Simulation summary

Within CCSD(T)//PBE0-D3(BJ), the gas-phase reaction Sn(Me-amd)2 + H2O → Sn(OH)(Me-amd) + HMe-amd (Me-amd: N,N'-dimethylacetamidinato) (remark: not checked against measurements; the saddle lies below the separated products; the reactants first form a complex; the barrier from the reactants' complex may be much higher) is found to have an enthalpy of activation at 298 K (one step, relative to separated reactants) of -17.7 kJ/mol.
the gas-phase reaction GeH3(hmds) → GeH2 + SiMe3(NHSiMe3) (hmds: bis(trimethylsilyl)amido) was studied in ωB97M-V//PBE0-D3(BJ) (remark: not checked against measurements), where its enthalpy of activation at 298 K (one step) equals 228.9 kJ/mol, its one-step activation free energy at 298 K and 1 bar equals 229 kJ/mol, its one-step activation free energy at 500 K and 1 bar equals 229 kJ/mol and its one-step activation free energy at 700 K and 1 bar equals 230 kJ/mol.
Within ωB97M-V//PBE0-D3(BJ), the gas-phase reaction Si(OMe)3(OiPr) → Si(OH)(OMe)3 + propene (remark: not checked against measurements) is found to have an enthalpy of activation at 298 K (one step) of 246.6 kJ/mol, a one-step activation free energy at 298 K and 1 bar of 245 kJ/mol, a one-step activation free energy at 500 K and 1 bar of 244 kJ/mol and a one-step activation free energy at 700 K and 1 bar of 243 kJ/mol.
the gas-phase reaction Ti(N(CH3)2)2Cl2 → Ti(CH3NCH2)Cl2 + HN(CH3)2 was studied in ωB97M(2)//PBE0-D3(BJ) (remark: the same calculation in ωB97M-V missed its lab check on main-group barriers; the saddle lies below the separated products), where its activation enthalpy at 298 K (one step) equals 160.3 kJ/mol.
Within r²SCAN-D4//ωB97X-D3(BJ), the gas-phase reaction Hf(MeCp)2(CH3)2 + SiH3NHSiH3 → Hf(N(SiH3)2)(MeCp)(CH3)2 + MeCpH (second reactant: a molecular model of an imide bridge; surface modeled: silicon nitride; MeCpH: 1-methylcyclopentadiene) (remark: not checked against measurements) is found to have an enthalpy barrier at 298 K with respect to the free reactants on the singlet potential energy surface of 110.5 kJ/mol.
SiH2I2 + N2H4 → SiHI2NHNH2 + H2 (gas-phase protonolysis) was studied in CCSD(T)//ωB97X-D3(BJ) (remark: the same calculation in ωB97M-V missed its lab check on activation energies; its basis overbinds saddles with such heavy atoms, so the barrier is probably too low), where its enthalpy barrier at 298 K with respect to the free reactants on the singlet potential energy surface equals 131.4 kJ/mol.
Within optB88-vdW//PBE0-D3(BJ), the gas-phase reaction Mo((CH3)3CN)2(N(CH3)2)2 → Mo((CH3)3CN)2(CH3NCH2) + HN(CH3)2 (remark: the same calculation in ωB97M-V missed its lab check on main-group barriers; the saddle lies below the separated products) is found to have an activation enthalpy at 298 K (one step) of 159.0 kJ/mol.
the gas-phase reaction Hf(CH3O)(MeCp)2(CH3) + C6H5OH → Hf(OC6H5)(CH3O)(MeCp)2 + CH4 (second reactant: a molecular model of a phenolic hydroxyl; surface modeled: an oxidised carbon mask, or a resist) was studied in r²SCAN-D4//ωB97X-D3(BJ) (remark: not checked against measurements), where its enthalpy barrier at 298 K with respect to the free reactants on the singlet potential energy surface equals 17.7 kJ/mol.
the gas-phase reaction RuCp(allyl)(CO) + NH3 → RuCp(NH2)(CO) + propene was studied in ωB97M-V//PBE0-D3(BJ) (remark: not checked against measurements; the barrier from the reactants' complex may be much higher), where its enthalpy of activation at 298 K (one step, relative to separated reactants) equals 107.6 kJ/mol, its one-step Gibbs free energy barrier at 298 K and 1 bar relative to the separated reactants equals 152 kJ/mol, its one-step Gibbs free energy barrier at 500 K and 1 bar relative to the separated reactants equals 183 kJ/mol and its one-step Gibbs free energy barrier at 700 K and 1 bar relative to the separated reactants equals 214 kJ/mol.
the gas-phase reaction Mo(NEt2)6 → Mo(NHEt)(NEt2)5 + C2H4 was studied in PBE0-D3(BJ) (remark: not checked against measurements; a species has a lower, rearranged form), where its enthalpy of activation at 298 K (one step) equals 260.1 kJ/mol and its entropy of activation at 298 K and 1 bar (one step) equals -5 J/(mol K).
the gas-phase reaction InH2(hmds) → InH + SiMe3(NHSiMe3) (hmds: bis(trimethylsilyl)amido) was studied in r²SCAN-D4//PBE0-D3(BJ) (remark: not checked against measurements), where its enthalpy of activation at 298 K (one step) equals 165.5 kJ/mol.
Within r²SCAN-D4//ωB97X-D3(BJ), the gas-phase reaction Hf(CH3O)3Cp + B(OH)(OSiH3)2 → Hf(OB(OSiH3)2)(CH3O)2Cp + CH3OH (second reactant: a molecular model of boron's hydroxyl; surface modeled: silica) (remark: not checked against measurements; the saddle lies below the separated products) is found to have an enthalpy barrier at 298 K with respect to the free reactants on the singlet potential energy surface of -26.9 kJ/mol.
Within r²SCAN-D4//ωB97X-D3(BJ), the exchange reaction SiHCl3(g) + AlH(CH3)2(g) → SiH2Cl2(g) + Al(CH3)2Cl(g) (remark: not checked against measurements) is found to have an enthalpy barrier at 298 K with respect to the free reactants on the singlet potential energy surface of -12.5 kJ/mol.
the gas-phase silylation MoO2F2 + SiH2Cl2 → MoO2(SiHCl2)F + HF was studied in PBE0-D3(BJ)//ωB97X-D3(BJ) (remark: not checked against measurements), where its enthalpy barrier at 298 K with respect to the free reactants on the singlet potential energy surface equals 157.2 kJ/mol.
the gas-phase reaction Ir(EtCp)(chd) + H2 → IrH(chd) + EtCpH (chd: 1,3-cyclohexadiene) was studied in r²SCAN-D4//PBE0-D3(BJ) (remark: not checked against measurements; the saddle lies below the separated products; oxidative addition wasn't searched), where its enthalpy of activation at 298 K (one step, relative to separated reactants) equals 132.5 kJ/mol.
Within ωB97M-V//ωB97X-D3(BJ), the exchange reaction Al(CH3)3(g) + Si2H6(g) → AlH(CH3)2(g) + CH3SiH2SiH3(g) (remark: not checked against measurements) is found to have an enthalpy barrier at 298 K with respect to the free reactants on the singlet potential energy surface of 86.5 kJ/mol.
Within r²SCAN-D4//ωB97X-D3(BJ), the gas-phase silylation Cu(hfac)(vtms) + SiH4 → Cu(SiH3)(vtms) + Hhfac (Hhfac: hexafluoroacetylacetone (enol), hfac: hexafluoroacetylacetonate, vtms: vinyltrimethylsilane, SiC5H12) (remark: not checked against measurements; the saddle lies below the separated products) is found to have an enthalpy barrier at 298 K with respect to the free reactants on the singlet potential energy surface of 117.2 kJ/mol.
Within ωB97M(2)//PBE0-D3(BJ), the gas-phase reaction Ga(OMe)3 + H2O → Ga(OH)(OMe)2 + MeOH (remark: not checked against measurements; the saddle lies below the separated products; the reactants first form a complex; the barrier from the reactants' complex may be much higher) is found to have an enthalpy of activation at 298 K (one step, relative to separated reactants) of -33.2 kJ/mol.
the gas-phase reaction AlMe2(NiPr2) → AlHMe2 + iPrN=CMe2 was studied in ωB97M(2)//PBE0-D3(BJ) (remark: not checked against measurements; the saddle lies below the separated products), where its enthalpy of activation at 298 K (one step) equals 133.1 kJ/mol.
Within ωB97M-V//PBE0-D3(BJ), the gas-phase reaction Pt(acac)2 + H2 → PtH(acac) + Hacac (acac: acetylacetonato) (remark: not checked against measurements; the saddle lies below the separated products; oxidative addition wasn't searched) is found to have an enthalpy of activation at 298 K (one step, relative to separated reactants) of 134.3 kJ/mol, a one-step Gibbs free energy barrier at 298 K and 1 bar relative to the separated reactants of 159 kJ/mol, a one-step Gibbs free energy barrier at 500 K and 1 bar relative to the separated reactants of 176 kJ/mol and a one-step Gibbs free energy barrier at 700 K and 1 bar relative to the separated reactants of 194 kJ/mol.
the gas-phase reaction Ba(Me-amd)2 + H2O → Ba(OH)(Me-amd) + HMe-amd (Me-amd: N,N'-dimethylacetamidinato) was studied in r²SCAN-D4//PBE0-D3(BJ) (remark: not checked against measurements; the saddle lies below the separated products; the reactants first form a complex; the barrier from the reactants' complex may be much higher), where its enthalpy of activation at 298 K (one step, relative to separated reactants) equals -82.9 kJ/mol.
Within CCSD(T)//PBE0-D3(BJ), the gas-phase reaction Si(nBu)Cl3 → SiHCl3 + C4H8 (C4H8: 1-butene) (remark: not checked against measurements) is found to have an enthalpy of activation at 298 K (one step) of 323.3 kJ/mol.
Within ωB97M-V//ωB97X-D3(BJ), the gas-phase reaction SiCl3(CH2CH2CH3) + Si(OH)2(OSiH3)2 → Si(OH)(OSiH3)2(OSiCl2(CH2CH2CH3)) + HCl (second reactant: a molecular model of a geminal silanol; surface modeled: silica) (remark: not checked against measurements; part of the path wasn't followed, so the barrier may be higher) is found to have an enthalpy barrier at 298 K with respect to the free reactants on the singlet potential energy surface of 47.3 kJ/mol.
Within optB88-vdW//PBE0-D3(BJ), the gas-phase reaction Al(iPr-amd)(CH3)2 → Al(CH3)3 + CH3CH(CH3)NCNCH(CH3)CH3 (iPr-amd: N,N'-diisopropylacetamidinate) (remark: the same calculation in ωB97M-V missed its lab check on main-group barriers; the saddle lies below the separated products; a bond opens before this saddle, over an unknown barrier) is found to have an activation enthalpy at 298 K (one step) of 222.4 kJ/mol.
Within ωB97M-V//ωB97X-D3(BJ), the gas-phase protolysis Ir(EtCp)(chd) + HCl → Ir(chd)Cl + EtCpH (EtCpH: 1-ethylcyclopentadiene, chd: 1,3-cyclohexadiene) (remark: this method missed its lab check on activation energies) is found to have an enthalpy barrier at 298 K with respect to the free reactants on the singlet potential energy surface of 115.4 kJ/mol.
Within ωB97M(2)//PBE0-D3(BJ), the gas-phase reaction PH2(tBu) + HF → PH2F + isobutane (remark: not checked against measurements; the barrier from the reactants' complex may be much higher) is found to have an enthalpy of activation at 298 K (one step, relative to separated reactants) of 263.8 kJ/mol.
Within ωB97M-V//PBE0-D3(BJ), the gas-phase reaction tmeda → CH3N(CH3)CHCH2 + HN(CH3)2 (tmeda: tetramethylethylenediamine) (remark: this method missed its lab check on main-group barriers) is found to have an activation enthalpy at 298 K (one step) of 259.0 kJ/mol.
Within PW6B95-D3(BJ)//ωB97X-D3(BJ), the gas-phase reaction MoH2Cp2 + Si(OH)4 → MoH2(OSi(OH)3)Cp + CpH (second reactant: a molecular model of a silanol, in a model with no Si-H; surface modeled: silica) (remark: not checked against measurements; part of the path wasn't followed, so the barrier may be higher) is found to have an enthalpy barrier at 298 K with respect to the free reactants on the singlet potential energy surface of 155.2 kJ/mol.
the gas-phase reaction Si(nPr)(OMe)3 + HF → Si(nPr)F(OMe)2 + MeOH was studied in ωB97M-V//PBE0-D3(BJ) (remark: not checked against measurements; the barrier from the reactants' complex may be much higher), where its enthalpy of activation at 298 K (one step, relative to separated reactants) equals 45.5 kJ/mol, its one-step Gibbs free energy barrier at 298 K and 1 bar relative to the separated reactants equals 95 kJ/mol, its one-step Gibbs free energy barrier at 500 K and 1 bar relative to the separated reactants equals 128 kJ/mol and its one-step Gibbs free energy barrier at 700 K and 1 bar relative to the separated reactants equals 160 kJ/mol.
Within PBE0-D3(BJ)//ωB97X-D3(BJ), the gas-phase abstraction Ti(N(CH3)2)4 + CH3 → Ti(CH3NCH2)(N(CH3)2)3 + CH4 (remark: the same calculation in ωB97M-V missed its lab check on activation energies) is found to have an enthalpic barrier at 298 K from infinitely separated reactants along the doublet reaction path of 14.7 kJ/mol.
Within r²SCAN-D4//ωB97X-D3(BJ), the gas-phase oxidative addition IrCp(CO) + HCl → IrHCpCl(CO) (remark: the same calculation in ωB97M-V missed its lab check on activation energies; strong spin-orbit coupling is left out) is found to have an enthalpy barrier at 298 K with respect to the free reactants on the triplet potential energy surface of -2.1 kJ/mol.
the gas-phase reaction Ga(iPr)3 + NH3 → Ga(iPr)2(NH2) + C3H8 was studied in ωB97M-V//PBE0-D3(BJ) (remark: not checked against measurements; the barrier from the reactants' complex may be much higher), where its enthalpy of activation at 298 K (one step, relative to separated reactants) equals 61.1 kJ/mol, its one-step Gibbs free energy barrier at 298 K and 1 bar relative to the separated reactants equals 107 kJ/mol, its one-step Gibbs free energy barrier at 500 K and 1 bar relative to the separated reactants equals 138 kJ/mol and its one-step Gibbs free energy barrier at 700 K and 1 bar relative to the separated reactants equals 168 kJ/mol.